Calculations on Sc4AgZn2Al (space group #166) with r2SCAN+D3(BJ)-ATM yield a D(E) averaged from about 0.4 eV below to about 0.4 eV above E_F of 0.691 states/eV per atom.
With DFT (PBEsol), we obtain for a thin film exposing the (11-20) face of Zr2InN (film thickness ~10 Å, plane indexed on the ordered lattice, Al replacing the outermost In atoms) a calculated band gap of 0.00 eV.
With HSEsol, we obtain for LaZnIn (space group #157) a D(E) averaged from about 0.4 eV below to about 0.4 eV above E_F of 0.506 states/eV per atom.
With DFT (PBEsol), we obtain for Ta2WGe6 (space group C222) a D(E) averaged from about 0.4 eV below to about 0.4 eV above E_F of 0.329 states/eV per atom.